Task: estimate the sX-LDA result for the (100) surface of BeZn4S5 (I-4m2) (5.6 Å film).
Answer: calculated lowest direct bandgap 3.270 eV

Task: estimate the DFT (LDA) result for a neutral Rh vacancy in Ca2RhIn3 (P63/mmc) (36-atom cell).
Answer: N(E) within ~0.4 eV of EF 0.534 states/eV per atom